First-principles data

r2SCAN gives SrCuScF6 (space group P1) a theoretical electronic band gap of 0.00 eV. PBEsol predicts that MnFeN2 (space group I-42d) has a theoretical electronic band gap of 0.00 eV. HSE06 predicts that kyanite (Al₂SiO₅) (space group P1̄) has a theoretical electronic band gap of 7.72 eV. In the lab, it shows a band gap of 9.4 eV (kyanite, 300 K, normal-incidence specular reflectance). HSE06+D3 predicts that sphalerite-type CdTe has a theoretical electronic band gap of 1.70 eV. Measurements on it find a band gap of 1.44 eV (cubic, direct). G0W0 with spin-orbit coupling gives SrNaSb (space group Pnma) a theoretical electronic band gap of 1.99 eV. r2SCAN+rVV10 gives CuAgKF₆ (space group C2/c) a theoretical electronic band gap of 0.89 eV. HSE06 gives VMgO₂ (space group R3̄m) a theoretical electronic band gap of 3.25 eV. r2SCAN gives TaSc₂CuN₄ (space group P2₁/c) a theoretical electronic band gap of 1.24 eV. HSE06 predicts that AgBa₂O₃ (space group Immm) has a theoretical electronic band gap of 1.25 eV. HSE06 gives NbAgF₆ (space group Fm3̄m) a theoretical electronic band gap of 4.54 eV. QSGW gives Ti₂Rb₄NH₂OF₁₅ (space group P1) a theoretical electronic band gap of 9.77 eV. r2SCAN+U+rVV10 gives MoOsScZnBa₄O₁₂ (space group P4/mmm) a theoretical electronic band gap of 1.27 eV. HSE06 gives YScAl2O6 (space group I41/a) a theoretical electronic band gap of 6.02 eV. HSE06 gives stannite-type HgCu₂SiTe₄ a theoretical electronic band gap of 0.85 eV. r2SCAN+rVV10 gives Nb2SiO5 (space group C2/m) a theoretical electronic band gap of 0.98 eV. HSE06 predicts that Ca₃Li₃NaB₂₁AsF (space group P4/mmm) has a theoretical electronic band gap of 0.00 eV. PBEsol gives MnW₃C₄ (space group P6̄m2) a theoretical electronic band gap of 0.00 eV. r2SCAN gives MgB₄ (space group Pnma) a theoretical electronic band gap of 0.45 eV. r2SCAN predicts that AlIr₅Sc₂B₂ (space group Pmmm) has a theoretical electronic band gap of 0.00 eV. r2SCAN+U+rVV10 predicts that Cu₄CaO₆ (space group P1̄) has a theoretical electronic band gap of 0.73 eV. r2SCAN gives Au₆AgBa₂ (space group Cmcm) a theoretical electronic band gap of 0.00 eV. r2SCAN+rVV10 gives Mo₃SnSiN₅ (space group R3̄m) a theoretical electronic band gap of 0.00 eV. r2SCAN+rVV10 predicts that MoYSbO₇ (space group P2₁/c) has a theoretical electronic band gap of 2.58 eV. r2SCAN predicts that WIn₂CuO₄ (space group P4/nmm) has a theoretical electronic band gap of 0.00 eV.